DFT results

crystal & space group & case & method & remark & result & measured \\
\hline
cyclododecasulfur (sulfur) & - & +3% biaxial strain in the (001) plane, other dimensions held & HSE06+D3(BJ) & - & calculated smallest direct gap 3.508 eV & - \\
Sr2SbTaO6 & No. 148 & at 6 GPa & LAK & - & calculated smallest direct gap 1.841 eV & - \\
C5H4N2O2 & No. 11 & -3% uniaxial strain along [010] & DD-RSH-CAM & - & calculated smallest direct gap 6.513 eV & - \\
Hg3Zn3Se4Te2 & No. 8 & +1.6% biaxial strain in the (100) plane & HSE06 & - & calculated smallest direct gap 0.674 eV; energy relative to the unstrained cell 3.060 meV/atom; mean in-plane stress, positive in tension 1.151 GPa & - \\
C14H12N2O4 & No. 2 & - & HSE06+D3 & doubtful: the cell may not be fully relaxed & calculated smallest direct gap 4.214 eV; hole mass (harmonic mean over directions) 5.214 m_e & - \\
Li3NbO4 (lithium orthoniobate) & No. 12 & - & QSGW & - & calculated smallest direct gap 5.400 eV & - \\
Sc2S3 (scandium(III) sulfide) & No. 70 & +0.8% uniaxial strain along [001] & HSE06 & - & calculated smallest direct gap 2.025 eV; hole mass (harmonic mean over directions) 0.535 m_e; energy relative to the unstrained cell 0.467 meV/atom; uniaxial stress, positive in tension 0.875 GPa & unstrained Sc2S3 (Fddd): band gap = 2.8 eV \\
InAl3Sb3As & No. 156 & +2% biaxial strain in the (11-20) plane, other dimensions held & HSE06 & - & calculated smallest direct gap 0.234 eV; energy relative to the unstrained cell 9.954 meV/atom; mean in-plane stress, positive in tension 2.570 GPa & - \\
NaC9H7O7 & No. 2 & -1% uniaxial strain along [001] & r²SCAN & - & calculated smallest direct gap 3.612 eV & - \\
InGeP & P3m1 & +1.5% biaxial strain in the (0001) plane & B1WC & - & calculated smallest direct gap 0.623 eV & - \\
ilmenite cadmium metastannate & No. 148 & - & HSE06 & - & calculated smallest direct gap 2.908 eV & band gap = 3.07 eV (ilmenite) \\
Pb2STe & No. 122 & - & HSE06 & - & calculated smallest direct gap 1.089 eV & - \\